formula	symmetry	functional	electron effective mass [m_0]
CdRb2FCl3	No. 71	r²SCAN	0.48